InGaZnO₄ (amorphous), O atom (bonded to 1 In, 1 Ga and 1 Zn; 2.63 Å from the defect) at an O vacancy holding one H (charge -1; as H on metal; the missing O was bonded to 2 Ga and 1 Zn; nearest metals In at 2.0 Å, In at 2.1 Å, In at 2.4 Å, Ga at 2.8 Å and Ga at 3.5 Å)
functional: LAK on r²SCAN geometries
remark: such values missed their lab check; a learned potential made the glass; it may ionize in a larger cell; metals trap two of the electrons, and in HSE06 such forms are almost never as stable as charge +1
electric quadrupole coupling constant C_Q of the O-17 nucleus: 5.27 MHz